Compound & Space group & Case & Theory & Remark & Result & experiment \\
\hline
trigonal K$_2$PdC$_2$ & No. 164 & ε_[0001] = +1.2%, uniaxial & PET-MAD-S 1.6 (machine-learned potential) & - & wavenumber of the lowest-lying optical phonon at the Brillouin zone centre (negative if imaginary) 63.97 1/cm & - \\
tetragonal CuZrWO$_6$ & No. 102 & - & PET-OMat-S (machine-learned potential) & without LO-TO splitting & highest phonon wavenumber at q = 0 (without LO–TO splitting) 798 1/cm & - \\
rhombohedral AlBNAs & No. 160 & under biaxial strain of -1.5% in the (0001) plane & CHGNet 0.3.0 (machine-learned potential) & - & volume per atom 12.9 Å³ per atom & - \\
trigonal MgHgZnS$_3$ & No. 156 & under biaxial strain of -2.4% in the (0001) plane & PBE & - & calculated band-gap energy 0.95 eV & - \\
monoclinic Mn$_2$P$_2$O$_7$ & No. 14 & under biaxial strain of -1.6% in the (001) plane & LDA & not the ground state & net magnetic moment μ 0.91 μB per atom & - \\
hexagonal Zr$_{10}$Al$_3$Sb$_3$ & No. 189 & - & SevenNet-0 (machine-learned potential) & - & E$_{form}$ -0.58 eV atom⁻¹ & - \\
cubic HgV$_2$S$_4$ & No. 227 & - & HSE06 & - & net magnetic moment μ 0.57 μB per atom & - \\
hexagonal WC & No. 187 & - & MACE-MPA-0 (machine-learned potential) & - & E$_{form}$ -0.12 eV atom⁻¹ & formation enthalpy = -41 kJ/mol, or -0.21 eV/atom (simple hexagonal metal sublattice, 298 K) \\